First-principles data

orthorhombic LiBa<sub>2</sub>SrN (space group #63) was studied in r2SCAN+rVV10, where its ΔH<sub>f</sub> equals -0.40 eV/atom.

BC8 elemental silicon was studied in LAK, where its magnetic moment equals 0.00 μB per atom.

Within r2SCAN, rhombohedral Au<sub>4</sub>Ti<sub>5</sub>N<sub>4</sub> (space group #166) is found to have a G-modulus of 74.1 GPa and a Young's modulus of 198 GPa.

monoclinic Rb<sub>2</sub>PtS<sub>5</sub> (space group #11) was studied in HSE06, where its theoretical minimum direct band gap equals 1.92 eV.